DFT results

| crystal | space group | case | method | lattice constant a [Å] | lattice constant c [Å] | mean distance from the doped site to its 4 nearest neighbours [Å] | change in volume per atom [%] |
|---|---|---|---|---|---|---|---|
| AgCu₂PSe₄ | I4̄2m, No. 121 | substitutional Co on the Cu site, 1 in 8 | r²SCAN | 5.785 | 10.43 | 2.373 | 0.352 |